DFT results

Crystal; Symmetry; System; Theory; Remark; ΔE_sub [eV]
Sc2C; P-3m1; Ca substituting for Sc, 1 in 18; GGA-PBEsol; -; 1.32
C15 TiCo2; Fd-3m; Hf substituting for Ti, 1 in 8; SG4; -; -0.21
Sn6S2SeTe3; C2/m; P substituting for Te (site 2 of 2), 1 in 9; PET-MAD-S 1.6 (machine-learned potential); doubtful: the cells may differ in a second way, such as a distortion that only some of them made, so their differences needn't come from the stated change; 0.53
Al6C3N2; R-3m; In substituting for Al (next to 1 C and 3 N), 1 in 18; GGA-PBEsol; -; 2.25
orthorhombic ScGaAl2N4; Cmmm, orthorhombic; Si_Ga center, 1 out of 4; r²SCAN; -; 0.07
monoclinic Sc4IrBi2; C2/c, monoclinic; Pt_Ir center, 1 out of 4; BEEF-vdW; doubtful: it includes the strain energy of another functional's geometry; -0.26
orthorhombic Ti4GeN2; Cmcm, orthorhombic; In_Ge center, 1 out of 6; GGA-PBEsol; -; 1.81
A-type Y2O3; P-3m1; Ti substituting for Y, 1 in 18; GGA-PBEsol; -; 2.78
monoclinic AuGa5Te8; C2, monoclinic; Br_Te center (site 2 of 4), 1 out of 16; PET-MAD-S 1.6+D3(BJ) (machine-learned potential); -; -0.51
orthorhombic Sr2Ir3CuGe4; C222, orthorhombic; Al_Ge center (site 1 of 3), 1 out of 12; PET-OMAD-S (machine-learned potential); -; -0.24
orthorhombic As5P; Aem2, orthorhombic; Se_P center, 1 out of 6; r²SCAN; doubtful: it includes the strain energy of another functional's geometry; 0.55
AgZnInSe3; Cm; Hg substituting for In, 1 in 6; HSE; -; 1.78
cubic Sc4C3; I-43d, cubic; Sb_C center, 1 out of 12; DFT-LDA; doubtful: it includes the strain energy of another functional's geometry; 2.32
rhombohedral La6BiO12; R-3, rhombohedral; F_O center (next to 1 Bi), 1 out of 24; SevenNet-l3i5 (machine-learned potential); -; -2.81
rhombohedral Sc3Al2N5; R-3m, rhombohedral; S_N center (site 3 of 3), 1 out of 20; GGA-PBEsol; -; 2.03
tetragonal Mg2Rh5GaB2; P4/mbm, tetragonal; Zn_Ga center, 1 out of 4; r²SCAN; -; 0.71
rhombohedral Mg3Rh3In; R-3m, rhombohedral; Cu_Rh center, 1 out of 12; MACE-MPA-0 (machine-learned potential); -; 0.90
tetragonal Ti3Ni4As4; I-42m, tetragonal; Ge_As center (site 2 of 2), 1 out of 12; r²SCAN; -; 1.08
AuCu I; -; In_Cu center, 1 out of 16; DFT-LDA; doubtful: it includes the strain energy of another functional's geometry; -0.28
B2 MnPd; Pm-3m; Cu substituting for Mn, 1 in 16; HSE; -; 0.66
orthorhombic HfGeSiN4; I212121, orthorhombic; Sb_Si center, 1 out of 4; GGA-PBEsol; -; 5.85
Cs2AgBiCl6 double perovskite; Fm-3m; Pb substituting for Ag, 1 in 4; DFT-LDA; doubtful; 0.58
orthorhombic Na3NbS2Se2; Fmm2, orthorhombic; Sb_Se center, 1 out of 8; GGA-PBEsol; -; 2.85
Ti5Ge3; P63/mcm; Cu substituting for Ti (15-fold site), 1 in 20; r2SCAN+D3(BJ); -; 2.01